Computed values

* TiGaSb in P4/nmm, no. 129: r²SCAN CIELAB lightness 74, a* (CIELAB colour) -2, CIE b* -5, chroma (C*_ab) 5